Calculated properties

1. K5Mo4Na3O16 (P1), small electron polaron: r²SCAN trapping energy 1.06 eV, energy level below the conduction band minimum 2.32 eV, lattice distortion energy 1.26 eV
2. La2O6S (C2/c), oxygen self-interstitial (O_i): r2SCAN with HSE06 band edges (-1/-2) defect level above the top of the valence band 3.33 eV, (-1/-2) defect level below the bottom of the conduction band 3.46 eV